Compound & Symmetry & System & Method & Remark & Result \\
\hline
hexagonal ZnTe & P6$_{3}$mc, No. 186 & -3% uniaxial strain along [0001], other dimensions held & bond-order (force field) & - & energy relative to the unstrained cell 8.141 meV/atom; uniaxial stress, positive in tension -3.259 GPa \\
Ba2TiPbO6 & Fm-3m & -3.6% biaxial strain in the (001) plane & optB88-vdW & - & energy relative to the unstrained cell 36.44 meV/atom; mean in-plane stress, positive in tension -11.86 GPa \\
antiferrodistortive TiSrO$_{3}$ & - & -2.4% biaxial strain in the (001) plane & rigid-ion Morse (force field) & doubtful & energy relative to the unstrained cell 12.05 meV/atom; mean in-plane stress, positive in tension -6.940 GPa \\
tetragonal ZrSi$_{4}$GeN$_{8}$ & I$\bar{4}$, No. 82 & +1.6% biaxial strain in the (001) plane, other dimensions held & GFN1-xTB (tight binding) & - & energy relative to the unstrained cell 6.969 meV/atom; mean in-plane stress, positive in tension 6.063 GPa \\
SrCaZrTiO6 & P-42c & +2% uniaxial strain along [001], other dimensions held & rigid-ion Morse (force field) & - & energy relative to the unstrained cell 5.424 meV/atom; uniaxial stress, positive in tension 6.546 GPa \\
anti-Ruddlesden-Popper Ba4Sb2O & I4/mmm & -3% uniaxial strain along [110] & PBE & - & energy relative to the unstrained cell 6.562 meV/atom; uniaxial stress, positive in tension -1.906 GPa \\
trigonal AlAgS$_{2}$ & P3m1, No. 156 & +2% uniaxial strain along [1-100] & r2SCAN & - & energy relative to the unstrained cell 2.266 meV/atom; uniaxial stress, positive in tension 1.898 GPa \\
Al2NP & R3m & +1.5% biaxial strain in the (0001) plane & CHGNet 0.3.0 (machine-learned potential) & doubtful: it relaxed to a cell whose proportions differ from the given one's by over 8% & energy relative to the unstrained cell 3.165 meV/atom; mean in-plane stress, positive in tension 1.985 GPa \\
In3GaSe3S & - & sheet, +1.5% biaxial strain in its plane & PET-OMAD-S (machine-learned potential) & - & energy relative to the unstrained cell 3.300 meV/atom; mean in-plane stress, positive in tension 1.032 N/m \\
InN & - & +3% biaxial strain in the (0001) plane, other dimensions held & GFN1-xTB (tight binding) & - & energy relative to the unstrained cell 15.90 meV/atom; mean in-plane stress, positive in tension 4.562 GPa \\
WSTe & P-6m2 & +2.4% uniaxial strain along [11-20] & optB88-vdW & doubtful: it includes the strain energy of another functional's geometry & energy relative to the unstrained cell -6.563 meV/atom \\
polar orthorhombic ZrO$_{2}$ & - & -1.2% uniaxial strain along [100] & PBEsol & - & energy relative to the unstrained cell 1.539 meV/atom; uniaxial stress, positive in tension -3.682 GPa \\